When Se vacancy in AgCu2NbSe4 in P-42m is calculated with DD-RSH-CAM, the transition level ε(0/+) measured from the VBM is 0.44 eV, the transition level ε(0/+) measured down from the CBM is 2.03 eV, the transition level ε(−/0) measured from the VBM is 2.24 eV and the transition level ε(−/0) measured down from the CBM is 0.23 eV.
When the vacancy–C complex (Va_Al–C_N) in wurtzite aluminium nitride is calculated with HSE06 hybrid DFT (remark: C_N–v_Al can rearrange into a lower defect), the transition level ε(3−/2−) measured from the VBM is 3.17 eV and the transition level ε(3−/2−) measured down from the CBM is 2.43 eV.